DFT results

With PBEsol ΔSCF on r2SCAN+rVV10 geometries, we obtain for a surface N atom (bonded to 2 H and 2 Si; donating 2 H bonds to N; 1.4 Å below the adsorbate-free surface's top heavy atom) beside intact adsorbed TiI4 on β-Si3N4(0001) with 6.0 NH2 and 6.0 NH per nm² (coverage 0.67 per nm²) (remark: its lab check passed, but had no case like this; a bond of the surface opens) a N 1s binding energy (referenced to the vacuum level of the adsorbate-free surface, calibrated to one measured line) of 402.98 eV and a N 1s core-level shift with respect to the substrate line of 2.43 eV. With r2SCAN ΔSCF on r2SCAN+rVV10 geometries, we obtain for an N atom (in C11H24N3Zr; bonded to 2 C and Zr; N-C 1.44 to 1.45 Å, N-Zr 2.04 Å) of reacted ZrCp(NMe2)3 (turned into C11H24N3Zr (with H from the slab, on O)) on a-SiO₂ (4.1 OH/nm²) (adsorbed at an areal density of 0.69/nm²) (remark: its lab check passed, but had no case like this; one small patch, and a learned potential made the glass; the surface is metastable, as it has a lower form; other products may be lower) a N 1s binding energy (referenced to the vacuum level of the adsorbate-free surface, calibrated to one measured line) of 402.98 eV.